Simulation summary

When slip by 1/2[1-10] on (111) in SiC (space group F-43m) (in the shuffle set, with 2×10²⁰ free holes per cm³) is calculated with HSE06 on r2SCAN geometries (remark: not checked against measurements), the γ_usf, relaxed parallel as well as perpendicular to the slip plane is 3808 mJ/m².
We ran LDA on r2SCAN geometries on 1/2[11̄1](110) slip in MoSi₂ (space group I4/mmm) (slip between atomic layers 2.25 Å apart, 2% in-plane biaxial tension) (remark: not checked against measurements) and found that its γ_usf, relaxed parallel as well as perpendicular to the slip plane is 1997 mJ/m².